DFT results

| formula | symmetry | case | method | remark | result |
|---|---|---|---|---|---|
| cubic Tl2WCl6 | Fm-3m, cubic | neutral H in an interstitial position, 36-atom cell | r2SCAN+SOC | doubtful | density of states within about 0.4 eV of the Fermi level 0.705 states/eV per atom |
| trigonal CuZnS2 | P3m1, trigonal | - | DFT-PBE | - | density of states within about 0.2 eV of the Fermi level 0.517 states/eV per atom; shear modulus (Hill average) 25.82 GPa; Young's modulus (Hill average) 69.49 GPa; elastic constant C11 114.6 GPa; elastic constant C12 62.09 GPa; elastic constant C13 47.80 GPa |